Simulation summary

bare Ru(0001) slab, reaction Hf(NMe2)4 → C8H23HfN4* + H* (by C-H scission; Hf(NMe2)4 = tetrakis(dimethylamido)hafnium) at a full inhibitor layer of thiophene (bound by thiophene → C4H4S*; 2.5 per nm²), 1.57 nm² cell, gas at 10 Pa | transition-state theory on rev-vdW-DF2//r2SCAN+rVV10 (remark: not checked against measurements; assumes that the H is carried off; with estimated vibrations) | log10 of the site-normalised net rate (s⁻¹) at 150 °C, parallel reactions not considered: -1.6 | log10 of the site-normalised net rate (s⁻¹) at 250 °C, parallel reactions not considered: -2.6 | log10 of the site-normalised net rate (s⁻¹) at 350 °C, parallel reactions not considered: -3.2
wurtzite AlN in P63mc, As on Al's site, in its lowest form at each charge | hybrid DFT (HSE06) (remark: not checked against measurements) | (0/2−) thermodynamic transition level above the valence band edge: 4.57 eV | pressure derivative of the (0/-2) level position above the valence-band maximum: 22 meV/GPa | pressure coefficient of the energy separation from the (0/-2) level up to the CBM: 22 meV/GPa
bilayer α-In2Se3 with oppositely polarized layers (tetrahedral sides outward) in AbBcA BaCcB registry, under a vertical pressure of 4 GPa, sites lettered from the bottom, anions in capitals | DFT (LDA) (remark: not checked against measurements; a layer's own planes slip at some shifts, so it may keep its form only by symmetry) | spacing of the atomic planes bounding the van der Waals gap: 2.410 angstrom | electrostatic potential difference (vacuum above minus vacuum below): 72.9 mV | interlayer shear mode (SM) frequency for rigid layers: 22.7 1/cm | interlayer breathing mode of rigid layers: 40.1 1/cm | atom-averaged electrostatic potential of the upper layer minus that of the lower layer: 73.2 mV
a-In2O3, In atom (bonded to 6 O at 2.07 to 2.30 Å), defect-free, quenched sample 3 | LAK on r2SCAN geometries (remark: such values missed their lab check, which had only other elements; a learned potential made the glass) | indium-115 quadrupolar coupling C_Q: -130 MHz
amorphous mixed oxide of indium, gallium and zinc in the atomic proportions 5:1:6, O atom (bonded to 2 In and 1 Ga; 3.64 Å from the defect) at interstitial H (charge +1; as a hydroxyl; nearest metals Zn at 2.2 Å, Zn at 2.5 Å, In at 2.6 Å, In at 2.7 Å and Ga at 2.9 Å) | DFT (r2SCAN) (remark: not checked against measurements; a learned potential made the glass; without the cell's charged background, about 0.2 eV higher per unit of positive charge; with the core hole its sign may differ) | initial-state O 1s core-level binding energy shift relative to the O average in the defect-free film: -0.28 eV | initial-state O 1s core-level shift (CLS) from the same atom's binding energy in the pristine structure: 0.08 eV
Si-doped InGaZnO4 (R3m, 11.1% of In sites substituted, 1.4×10²¹ cm⁻³), crystal with Ga and Zn in separate layers, periodic array of neutral dopants, at the undoped r2SCAN lattice, no spin-orbit coupling | HSE06 on r2SCAN geometries (remark: not checked against measurements) | number of conduction-band electrons per donor: 1 | calculated band gap of the pristine host: 2.995 eV
otherwise H-terminated Si(110), reaction Ge2H6(g) → GeH3* + GeH3* (dissociative adsorption) at two bonded surface atoms (bare Ge and bare Ge), 1.25 nm² cell | HSE06-D3(BJ)//r2SCAN+rVV10 with a ωB97M-V cluster correction (remark: r2SCAN+rVV10 missed its lab check on barriers; other bonds change too; the product isn't quite the equation's) | E_a,rev: 1.10 eV
reaction Mo((CH3)3CN)2(NH)* → Mo((CH3)3CN)2* + NH* on Mo/N-terminated β-Mo2N(001) | RPBE//rev-vdW-DF2 | activation barrier relative to the adsorbed reactant: 1.12 eV
amorphous In-Ga-Zn oxide (In:Ga:Zn = 2:2:1), O atom (of a hydroxyl; neighbours In at 2.17 Å (which has 6 O), In at 2.26 Å (5 O), In at 2.46 Å (6 O); H at 0.988 Å; 0.99 Å from the defect) at interstitial H (charge -1; as a hydroxyl; nearest metals Zn at 2.5 Å, In at 2.6 Å, In at 2.6 Å, Zn at 2.9 Å and Ga at 3.0 Å) | LAK ΔSCF on r2SCAN geometries (remark: a learned potential made the glass; metals trap two of the electrons, and in HSE06 such forms are almost never as stable as charge +1; includes a lasting rearrangement of the glass; without the cell's charged background, about 0.2 eV higher per unit of positive charge) | O 1s XPS binding energy shift vs. the mean over O atoms in the defect-free film: 0.94 eV
the gas-phase ligand exchange Pt(acac)2 + Zn(C2H5)2 → Pt(C2H5)(acac) + Zn(C2H5)(acac), acac: acetylacetonate | transition-state theory with Eckart tunneling on ωB97M-V//ωB97X-D3(BJ) (remark: not checked against measurements) | log10 of the per-collision reaction probability at 100 °C in the high-pressure limit: -16.6 | log10 of the per-collision reaction probability at 200 °C in the high-pressure limit: -14.4 | log10 of the per-collision reaction probability at 300 °C in the high-pressure limit: -13.0 | log10 of the per-collision reaction probability at 400 °C in the high-pressure limit: -11.9
ruthenium diboride in Pmmn, r2SCAN structure, axes a < c < b | r2SCAN with spin–orbit coupling + Boltzmann transport with a constant relaxation time (remark: the same calculation in r2SCAN missed its lab check on Hall coefficients for a constant mean free path; a component's sign depends on the scattering that is assumed) | ordinary Hall coefficient for B ∥ a and ω_cτ ≪ 1 at 295 K (R_H < 0 for electrons): 0.648 ×10⁻¹⁰ m³/C | ordinary Hall coefficient R_0 at 295 K in a weak field parallel to b (negative for electron-like carriers): 3.11 ×10⁻¹⁰ m³/C | low-field ordinary Hall coeff. (295 K, B ∥ c, n-type negative): 6.82 ×10⁻¹⁰ m³/C | orientationally averaged weak-field ordinary Hall coefficient at 295 K: 3.52 ×10⁻¹⁰ m³/C
Br-covered Ag(100) at a coverage of 12.0 Br atoms/nm², starting from the clean surface, 1.33 nm² cell | RPBE//r2SCAN+rVV10 (remark: a rebuilt layer, which a real surface needn't reach; r2SCAN+rVV10 missed its lab check on level shifts) | electronic work function: 5.30 eV | work function change relative to the unmodified surface: 1.25 eV
a single Al adatom at a B step (with a triangular microfacet) of Cu(111) | transition-state theory on RPBE with r2SCAN+rVV10's prefactor (remark: the same calculation in r2SCAN+rVV10 missed its lab check on barriers; the adatom is metastable, as it's lower once it enters or rearranges the surface; only a scale, as the barrier is under 3 kT) | Γ_hop per path on the terrace at 25 °C: 6e+11 s⁻¹ | Γ_hop per path on the terrace at 100 °C: 8e+11 s⁻¹ | Γ_hop per path on the terrace at 250 °C: 1.1e+12 s⁻¹ | Γ_hop per path on the terrace at 400 °C: 1.4e+12 s⁻¹
TiSi2 in Fddd, free-standing 1.07 nm thick (001) film, with a the shortest axis and c the longest, 5 atomic layers, with 5.1 N atoms/nm² adsorbed in an ordered layer on the top face, 300 K, current along [100] | PBEsol on rescaled r2SCAN geometries (remark: not checked against measurements) | width-normalised Sharvin conductance G_Sh/W: 5.64 G₀/nm | ballistic conductance normalised to cross-sectional area: 0.412 ×10¹⁵ S/m² | ballistic G/A as a fraction of the bulk value: 0.613 | σ/σ_bulk (same constant τ): 0.347
chlorine-on-oxygen substitutional defect in amorphous indium-gallium-zinc oxide (In:Ga:Zn molar ratio of 3:2:1) | DFT (r2SCAN) (remark: a learned potential made the glass; not checked against measurements; some of its traps are shallow in r2SCAN, and may ionise in a larger cell) | σ of ε(+1/-1) over sites: 0.35 eV
2H-molybdenum disulphide, O at the S position, 2H polytype, at the measured lattice, charge 0 | DFT (r2SCAN) (remark: such values missed their lab check, which had only other elements) | S 2p core-electron binding energy shift ΔCEBE referenced to defect-free bulk (initial-state model, mean of 5 atoms at a distance of 4.1 Å from the defect centre): 0.05 eV
a free-standing (-111) film of 6 cation layers cut from monoclinic (P21/c) HfO2, bare, doped with 1 La for Hf and 1 F for O per 44 Å² cell, dopants in the outermost cation layer | r2SCAN+rVV10 (remark: not checked against measurements) | nearest La–F separation: 3.56 angstrom | bond-vector change averaged over bonds far from the dopants: 0.01 angstrom
FSG dielectric (SiOF) with [F] = 7 at.% (Si36F8O68), reaction Si-O + HCl → Si-Cl + H-O of one molecule with one Si-O bond, at one 1.6 Å bond picked as typical, with the attacked Si bonded to 3 O and 1 F, and the leaving O to 2 Si at an angle of 136° to the bond | r2SCAN+rVV10 (remark: the glass is a bond-switching model; the highest of 2 saddles) | change in zero-point energy from the isolated gas molecule and empty glass to the transition state: 0.08 eV
reaction Mo(N(CH3)2)* → Mo* + N(CH3)2* on Mo(110) precovered with 10.7 O per nm², 1.12 nm² cell | harmonic transition-state theory on r2SCAN+rVV10//rev-vdW-DF2 (remark: the same calculation in rev-vdW-DF2 missed its lab check on clean surfaces' barriers; the layer rearranges into a higher form than its reference, and a lower one may exist; the layer has a lower arrangement that the search missed; the barrier may be too high, as the path starts above the reactants' lowest state) | log₁₀ of the forward rate constant k_f (s⁻¹) at 200 °C: -3.5 | log₁₀ of the forward rate constant k_f (s⁻¹) at 300 °C: -0.6 | log₁₀ of the forward rate constant k_f (s⁻¹) at 400 °C: 1.4
reduced-density amorphous InGaZnO4 (ρ = 5.53 g cm⁻³), O atom (neighbours Ga at 1.85 Å (which has 3 O), Zn at 1.94 Å (4 O), In at 2.12 Å (6 O); 2.89 Å from the defect) at an O vacancy (charge 0; the missing O was bonded to 1 In, 1 Ga and 1 Zn; nearest metals Ga at 1.6 Å, In at 1.8 Å, Zn at 1.9 Å, Zn at 3.1 Å and Zn at 3.1 Å) | r2SCAN with half a core hole (remark: such values missed their lab check; a learned potential made the glass; includes a lasting rearrangement of the glass) | oxygen K-edge absorption threshold shift ΔE relative to the same atom in the absence of the defect: -1.15 eV | O K-edge XAS centroid shift vs. the same atom in the defect-free structure: -0.44 eV
reaction Me-amd* → CH3NC(CH3)NCH2* + H* on Al/Sc-terminated Al3Sc(111), Me-amd: N,N'-dimethylacetamidinate | rev-vdW-DF2 (remark: not checked against measurements) | reaction energy with each species adsorbed separately: -0.08 eV
isolated Pd⁰–Sb⁰ atom pair, lowest electronic state found, relative to the separate atoms | scalar-relativistic PBE0 (remark: not checked against measurements) | E_int at R = 0.35 Å: 8906.3 eV | E_int at R = 0.4 Å: 6150.9 eV | E_int at R = 0.45 Å: 4448.7 eV | E_int at R = 0.5 Å: 3314.0 eV | E_int at R = 0.6 Å: 1887.5 eV | E_int at R = 0.7 Å: 1084.0 eV
hydroxylated α-Al2O3(0001) (15.3 bridging OH/nm²), band of the bend of CH bonded to two C and Hf (mixed with the C-C stretch of CH bonded to two C and Hf; the 4th highest in wavenumber of 8 such; 3 modes per cell) at the reacting site after the step O-H* + Hf(MeCp)2Me(OMe) → O-Hf(MeCp)2(OMe)* + CH4, 1.4 nm² cell | DFT-PBEsol (remark: such values missed their lab check in r2SCAN+rVV10; the product may have lower forms) | intensity-weighted ⟨ν̃_harm⟩: 1037 1/cm
the gas-phase dissociative electron attachment e⁻ + SiFBr2I → SiFBr2⁻ + I | ωB97M-V//ωB97X-D3(BJ) (remark: not checked against measurements) | thermodynamic energy threshold E_thr at 0 K: 0.00 eV